Q: What does HSE06-D3(BJ)//r2SCAN+rVV10 give for the reaction Zn* + 2 HCl(g) + CO(g) → Zn vacancy holding 2 H + ZnCl2(CO)(g) at a top Zn atom (originally bonded to 3 O) on unmodified (101̄0) surface of B4-type (wurtzite) ZnO (1.34 nm² supercell) (remark: not checked against measurements)?
A: The overall reaction energy per atom removed is -1.36 eV.

Q: What does r2SCAN+rVV10 give for the reaction Al* + 3 F* + CH3CN(g) → Al vacancy + AlF3(CH3CN)(g) at a top Al atom (originally bonded to 3 O and 3 F) on fluorinated α-Al₂O₃(0001) with 15.3 F/nm² (1.37 nm² supercell) (remark: not checked against measurements)?
A: The overall reaction energy per atom removed is 3.36 eV.